Calculated properties

Within LAK on r2SCAN geometries, a Ga atom (bonded to 4 O; 2.97 Å from the defect) at interstitial H (charge -1; as H on metal; nearest metals Ga at 1.5 Å, Zn at 2.7 Å, Ga at 2.8 Å, Ga at 3.0 Å and In at 3.0 Å) in amorphous InGaZnO$_4$ with a low mass density of 5.24 g cm⁻³ (remark: such values missed their lab check; a learned potential made the glass; usually not the lowest form at this charge) is found to have a gallium-71 quadrupolar coupling C_Q of 25.4 MHz.